Calculated properties

gaseous Si(OH)(OtBu)3, name: tris(tert-butoxy)(hydroxy)silane
functional: G0W0@ωB97X-D3(BJ)//ωB97X-D3(BJ)
remark: not checked against measurements
binding energy of occupied level 21 counted down from the HOMO, degenerate levels counted once: 22.3 eV
binding energy of occupied level 22 counted down from the HOMO, degenerate levels counted once: 25.0 eV
binding energy of occupied level 23 counted down from the HOMO, degenerate levels counted once: 30.6 eV
binding energy of occupied level 24 counted down from the HOMO, degenerate levels counted once: 31.6 eV